Crystal  System  Method  Remark  Result
amorphous SiO2 with 4.1 OH per nm²  MoCl5 adsorbed on a full inhibitor layer of (tert-butyl)(dimethylamino)dimethylsilane (bound by SiMe2(tBu)(NMe2) + H* → SiC6H15* + C2H7N; 2.1 per nm²), less one molecule per cell,, 1.45 nm² cell  r²SCAN+rVV10  one patch of a glass that a learned potential made; the slab has a lower form  minimum interatomic distance between Cl of the adsorbed molecule and H of the substrate surface 2.56 Å; minimum interatomic distance between Mo of the adsorbed molecule and O of the substrate surface 2.24 Å; Δz of the precursor's Mo from the undisturbed layer's top heavy atom, positive above it -1.8 Å; total Bader charge of the adsorbed molecule -0.08 e
amorphous Al<sub>2</sub>O<sub>3</sub> with 7.2 OH per 100 Å² of surface  WCl5 adsorbed on a full inhibitor layer of (dimethylamino)trimethylsilane (bound by SiMe3(NMe2) + H* → SiC3H9* + C2H7N; 2.7 per nm²), less one molecule per cell,, cell footprint 1.11 nm²  r²SCAN+rVV10  one patch of a glass that a learned potential made; the slab has a lower form  minimum interatomic distance between Cl of the adsorbed molecule and H of the substrate surface 2.12 Å; minimum interatomic distance between W of the adsorbed molecule and O of the substrate surface 2.10 Å; Δz of the precursor's W from the undisturbed layer's top heavy atom, positive above it -1.2 Å; total Bader charge of the adsorbed molecule -0.17 e
amorphous Ta<sub>2</sub>O<sub>5</sub> with 4.7 OH per 100 Å² of surface  MoO2Cl2 adsorbed on a full inhibitor layer of trimethoxy(propyl)silane (bound by Si(nPr)(OMe)3 + H* → SiC5H13O2* + CH4O; 1.6 per nm²), less one molecule per cell,, cell footprint 1.27 nm²  r²SCAN+rVV10  one patch of a glass that a learned potential made; the slab has a lower form  minimum interatomic distance between Cl of the adsorbed molecule and H of the substrate surface 2.34 Å; minimum interatomic distance between O of the adsorbed molecule and H of the substrate surface 1.75 Å; minimum interatomic distance between Mo of the adsorbed molecule and O of the substrate surface 2.14 Å; Δz of the precursor's Mo from the undisturbed layer's top heavy atom, positive above it 0.5 Å; total Bader charge of the adsorbed molecule -0.11 e
a-Si<sub>3</sub>N<sub>4</sub> slab terminated by NH<sub>2</sub> (4.3 nm⁻²) and NH (4.3 nm⁻²)  HfCl4 adsorbed on a full inhibitor layer of butanal (bound by butanal → C4H8O*; 0.9 per nm²), cell footprint 1.16 nm²  r²SCAN+rVV10  one patch of a glass that a learned potential made; the slab has a lower form  minimum interatomic distance between Cl of the adsorbed molecule and H of the substrate surface 2.17 Å; minimum interatomic distance between Hf of the adsorbed molecule and N of the substrate surface 2.39 Å; Δz of the precursor's Hf from the undisturbed layer's top heavy atom, positive above it -2.7 Å; total Bader charge of the adsorbed molecule -0.14 e
O-terminated TiN(111) with 1 ML O on the sites of the next N layer and H on 1/3 of the O atoms  MoCl5 adsorbed on a full inhibitor layer of trimethoxy(propyl)silane (bound by Si(nPr)(OMe)3 + H* → SiC5H13O2* + CH4O; 1.8 per nm²), less one molecule per cell,, cell footprint 1.62 nm²  r²SCAN+rVV10  the adsorbed precursor is ionized, so this holds only at about one per cell  minimum interatomic distance between Cl of the adsorbed molecule and H of the substrate surface 1.92 Å; Δz of the precursor's Mo from the undisturbed layer's top heavy atom, positive above it 0.1 Å; total Bader charge of the adsorbed molecule -0.82 e